Simulation summary

Within r2SCAN meta-GGA, the (11-20) facet of theta-tantalum(III) nitride [#187] (5.9 Å thick film) is found to have an electronic density of states near the Fermi level (within about 0.2 eV) of 0.542 states/eV per atom.
The (001) facet of AuAl8 [#139] (6.0 Å thick film) was studied in DFT (PBEsol) (remark: doubtful), where its electronic density of states near the Fermi level (within about 0.2 eV) equals 0.385 states/eV per atom.
Within LAK, Sr2ZnSeO6 [Fm-3m] is found to have a CBM effective mass of 0.24 m_0.
Within DFT (PBEsol), V_Si^0 (site 3 of 6) in ordered Si0.5Sn0.5 [#25] (supercell size: 24 atoms, chemical potential limit: Si-rich) (remark: doubtful: a label or description may not fit the structure that was computed) is found to have a defect formation enthalpy ΔH_f of 0.48 eV.
Within DFT (PBEsol), the (110) facet of Y4RuNi3 [#123] (9.5 Å thick film) is found to have a calculated bandgap of 0.00 eV.
Pt7Ag4 [C2/m] was studied in r²SCAN+SOC, where its electronic density of states near the Fermi level (within about 0.4 eV) equals 0.721 states/eV per atom.
The (001) facet of SrCuMnTe3 [#11] (9.0 Å thick film) was studied in DFT-LDA (remark: doubtful: it includes the strain energy of another functional's geometry), where its surface energy γ equals 0.50 J/m^2.
Within r2SCAN meta-GGA, the (001) facet of Ta2RuPt [#12] (9.7 Å thick film) is found to have a mean NN distance of 2.679 angstrom, a film thickness measured between the outermost atomic centers of 7.369 angstrom and a smallest interatomic separation of 2.650 angstrom.
Nb substituting for Ti (next to 3 Se and 3 Te) in Ti2Pd3Te8Se2 [P3m1] (1 in 6) was studied in HSE06+D3(BJ), where its electronic density of states near the Fermi level (within about 0.4 eV) equals 0.432 states/eV per atom.
Y3PdZn3Ge2 [#189] was studied in v2-sregTM, where its calculated bandgap equals 0.00 eV.
Within DFT (PBEsol), Cu_Cd in Cd2MnSbO6 [#12] (1 out of 8) (remark: not the ground state) is found to have a net magnetic moment of the simulation cell (spin only) of 15 Bohr magnetons and a largest local spin magnetic moment μ_spin of 3.217 Bohr magnetons.
The (110) surface of TaRh2Al [P4/mmm] (8.1 Å film) was studied in DFT (PBEsol), where its electronic density of states near the Fermi level (within about 0.2 eV) equals 0.760 states/eV per atom.